[DFT-HSE06] diamond cubic Si [Fd-3m], N in an interstitial position adjacent to O in an interstitial position, total magnetic moment 0 μB for q = +1 and 1 μB for q = 0 (remark: one charge is never the lowest (negative U); one vibration describes it poorly; such barriers missed their lab check, and real ones can be far lower): classical thermal barrier for hole capture from the 1D configuration-coordinate model, starting charge state 0 = 0.61 eV
[DFT-r2SCAN] amorphous In-Zn-O with In:Zn = 1:1, O atom (bonded to 4 In; 2.53 Å from the defect) at an O vacancy holding two H (charge 0; as two H on metals; the missing O was bonded to 2 In and 2 Zn; nearest metals Zn at 2.0 Å, In at 2.1 Å, Zn at 2.5 Å, In at 2.7 Å and In at 3.4 Å) (remark: such values missed their lab check; a learned potential made the glass; the structure isn't a minimum in HSE06): NQCC C_Q for ¹⁷O = 2.12 MHz, ηQ = 0.27
[HSE06-D3(BJ)//r2SCAN+rVV10] Si2N2O (amorphous, surface groups per nm²: 1.7 NH2, 3.4 OH, 3.4 NH), etch step (*N)(*O)2Si(NH2) + HF(g) → (*O)2SiF(NH2) + *NH (HF breaking the Si-N back bond, with a neighbouring group of the surface as the proton's relay), attack on the 1.72 Å bond of the Si with pre-reaction bonds to O (1.63, 1.64 Å) and N (1.71, 1.72 Å), in a cell of 1.18 nm² (remark: its edge-sharing tetrahedra may be unusually reactive; one patch of a glass that a learned potential made; one site of one small amorphous model; the surface is metastable, as it has a lower form): calculated electronic gap of the thin slab model with surface-bound products, counting surface states = 5.09 eV
[PBEsol (partly with r2SCAN force constants) + T-matrix and Boltzmann transport] monoclinic Ga2O3, Se incorporated on the O sublattice, off-site Se on a threefold O site with two octahedral Ga neighbors, q = +2, 1×10²⁰ cm⁻³ defects, no phonon scattering by free carriers (remark: the same calculation in r2SCAN missed its lab check on dopants that give free carriers; the longest shear waves are probably too slow): average phonon-defect scattering rate at 1 THz due to the mass difference only = 0.078 ns⁻¹
[r2SCAN+rVV10] Ru(0001), with a quarter layer of O in hcp hollows (2×2), N atom (bonded to 2 C and Si) of intact adsorbed SiH3(NEt2), coverage 0.99 per nm² (remark: at best metastable, as a reacted form is lower): bond length d(N-C) = 1.46 angstrom, bond length d(N-Si) = 1.70 angstrom, height above the topmost non-hydrogen atom of the adsorbate-free surface = 2.9 angstrom
[LAK on r2SCAN geometries] a-InGaZnO (In:Ga:Zn = 2:1:3), O atom (bonded to 1 In and 3 Zn; 3.80 Å from the defect) at an O vacancy holding two H (charge +2; as one H on metal and a hydroxyl; the missing O was bonded to 4 In; nearest metals In at 2.2 Å, In at 2.2 Å, In at 2.5 Å, Zn at 3.0 Å and In at 3.1 Å) (remark: such values missed their lab check; a learned potential made the glass; includes a lasting rearrangement of the glass): NQCC C_Q for ¹⁷O = -1.71 MHz
[rev-vdW-DF2] clean Ag(111) single-crystal surface, ordered monolayer of the sulfonic acid C18H38O3S (R-SO3H → RSO3* + ½ H2, R = octadecyl), Γ = 3.97 molecules nm⁻², 2/cell (remark: this kind of calculation missed its lab check): monolayer thickness (top atom of the uncoated surface to top atom of the molecules, excluding H) = 18.8 angstrom
[binary-encounter-Bethe (BEB) theory on Hartree-Fock orbitals with an ωB97M-V threshold] gaseous SePhCl, name: chloro(phenyl)selenium (remark: not checked against measurements): peak position of the electron-impact ionization cross section = 70 eV